Calculated properties

When the Zr–Al complex (ZrLa–AlLa) in A-lanthanum oxide (charge 0, spin 1/2, about Cs symmetry, nucleus: La with 7 O at 2.39 to 2.74 Å, 3.54 Å from the atom with the most spin, mean of 2 alike) is calculated with r2SCAN on HSE06 geometries (remark: hardly checked against measurements for such a metal; this charge is never the stable one; the isotropic part lacks core polarization), the A_iso(¹³⁹La) is -1.12 MHz and the lanthanum-139 axial hyperfine parameter b (with A∥ = a + 2b) is 4.05 MHz.